V_O + H near the interface of a-HfO2 on a-SiO2, 1.5 Å from interface 1 on the amorphous SiO2 side; HSE06 (remark: one site in one model; the defect moves or rebonds away from this site; includes a wider rearrangement of the stack; this method missed its lab check); transition level above valence band of amorphous HfO2 (+1/-1): 4.08 eV
O_i near the a-HfO2/a-Al2O3 interface, at a depth of 4.4 Å in amorphous HfO2 from interface 2, bonded to 1 Hf + 2 O for q = +2 and to 3 Hf for q = -2; HSE06 (remark: one site in one model; a metastable level; not converged with the cell's size; this method missed its lab check); transition level above valence band of amorphous HfO2 (0/-1): 1.90 eV; transition level below conduction band of amorphous HfO2 (0/-1): 3.66 eV; transition level above valence band of amorphous Al2O3 (0/-1): 1.64 eV; transition level below conduction band of amorphous Al2O3 (0/-1): 3.80 eV